First-principles data

Calculations on chlorine substituting for oxygen in amorphous gallium zinc oxide with Ga:Zn = 5:1 (O site, d(Ga–O) = 1.85, 1.85, 1.89 Å in the defect-free cell) with DD-PBE0 (remark: a learned potential made the glass; not checked against measurements; one site in one model; a lower form of another sort isn't counted) yield an energy change on filling the oxygen vacancy from ½Cl₂ (charge 0 before and +1 after, Fermi level at the conduction band edge, negative if favourable) of 0.52 eV and an energy change on filling the oxygen vacancy from ½Cl₂ (charge +2 before and +1 after, Fermi level at the conduction band edge, negative if favourable) of -0.82 eV.
With DD-PBE0, we obtain for substitutional Cl at the O site in a-InGaZnO with In:Ga:Zn = 1:1:2 (fourfold oxygen site, bonds of 1.93, 2.01 and 2.11 Å to Zn and 2.08 Å to In before defect formation) (remark: a learned potential made the glass; not checked against measurements; one site in one model; includes a lasting rearrangement of the glass) an energy change on filling the oxygen vacancy from ½Cl₂ (charge 0 before and +1 after, Fermi level at the conduction band edge, negative if favourable) of -1.16 eV.